With PBE, we obtain for a 2D sheet of tantalum zinc sulfide (Ta2ZnS4) [P-3m1] (2 layers) (remark: doubtful) a density of states within about 0.2 eV of the Fermi level of 0.104 states/eV per atom.
Calculations on the (11-20) surface of HfVN2 [P-6m2] (8.9 Å film) with LDA yield a net moment of 0.16 μB per atom.
With r2SCAN, we obtain for AlGaSbAs [Pm] (remark: doubtful: it includes the strain energy of another functional's geometry) an energy of mixing from GaAlSb2 and GaAlAs2 in the R3m structure of 38.29 meV/atom.
With LDA, we obtain for O on the N site (site 2 of 2) in molybdenum nitride (MoN) [P31c] (1 in 16) a density of states within about 0.4 eV of the Fermi level of 0.373 states/eV per atom.
Calculations on N substituting for S in ZrOS [P213] (1 in 8) with MACE-MPA-0 (machine-learned potential) yield a substitution energy of 1.97 eV.
With SevenNet-l3i5 (machine-learned potential), we obtain for a neutral H interstitial in Ag3PO4 [P-43n] (32-atom cell, from the pure elements) a defect formation energy of 1.03 eV.
Measurements on Pb (fcc, Fm-3m) find a mean surface energy of 0.56 J/m². Calculations on the (001) surface of Pb [Fm-3m] (14.8 Å film) with PW91 (remark: doubtful: it includes the strain energy of another functional's geometry) yield a surface energy of 0.29 J/m².
With PBEsol, we obtain for Al on the Ni site in Ni2LuB2C [I4/mmm] (25% Al) a lattice constant a of 3.422 Å, a lattice constant c of 10.96 Å, a mean distance from the doped site to its 4 nearest neighbours of 2.210 Å and a change in volume per atom of 4.125 %.
Calculations on rock-salt HfN [Fm-3m] with r2SCAN yield a density of states within about 0.4 eV of the Fermi level of 0.305 states/eV per atom.
Calculations on Fe on the Co site in cobalt nickel silicide (CoNiSi4) [P4/mmm] (1 in 4) with PBEsol yield a substitution energy of 0.35 eV.
With PBE, we obtain for the intermetallic MgAl2(010) surface [Cmmm] (18.9 Å film) a surface energy of 0.76 J/m².
Calculations on MnZnO3 [R32] with LDA yield a largest spin moment on one atom of 2.724 μB.